When the Mössbauer hyperfine parameters of 121Sb in Mg₁₄BiSb (magnesium bismuth antimonide) [P6̄m2, no. 187] is calculated with r²SCAN, the isomer shift against InSb (Sb) is -0.95 mm/s, the quadrupole coupling (Sb) is -2.29 mm/s, the field gradient Vzz (Sb) is 5.23 ×10²¹ V/m² and the field gradient's asymmetry (Sb) is 0.00.
We ran r²SCAN on LiPdF₆ (lithium palladium fluoride) [R3̄, no. 148] and found that its unscreened plasma energy of free electrons is 1.31 eV, its least unscreened plasma energy over polarisations is 1.21 eV, its lowest plasmon is 0.87 eV, its width of clear window above plasmon is 0.28 eV, its sunlight absorbed by an opaque piece is 84 % and its daylight through a 10 nm film is 91 %.
We ran HSE06 on CsNbS₃ (cesium niobium sulfide) [P2₁/m, no. 11] and found that its calculated least direct gap is 1.53 eV and its calculated band gap with spin-orbit coupling is 1.46 eV.
We ran HSE06 on NaFeI₄ (sodium iron iodide) [I4̄, no. 82] and found that its calculated band gap is 2.4 eV.
When Sc₈CTe₃S₃ [R3̄m, no. 166] is calculated with r²SCAN, the plasma frequency is 2.37 eV, the rms Fermi velocity is 3.29 ×10⁵ m/s, the resistivity times mean free path is 30.6 ×10⁻¹⁶ Ω m², the lowest plasma frequency is 1.44 eV, the highest plasma frequency is 2.71 eV and the resistivity times mean free path along best axis is 23.7 ×10⁻¹⁶ Ω m².
When C₁₀H₉N₃OS [P1̄, no. 2] is calculated with r2SCAN+SOC, the valence spin splitting is 0.00 meV, the valence spin splitting coefficient α is 0.00 eV Å, the conduction spin splitting is 0.00 meV and the conduction spin splitting coefficient α is 0.00 eV Å.
We ran r²SCAN on Y3ZnSn3 [C2/m] and found that its magnetisation is 0.031 T and its spin polarisation at Fermi level is 2 %.
We ran r²SCAN on V₄Ru₅Ge (vanadium ruthenium germanide) [P4/mmm, no. 123] and found that its permittivity at 633 nm (ε1) is 12 and its permittivity at 633 nm (ε2) is 34.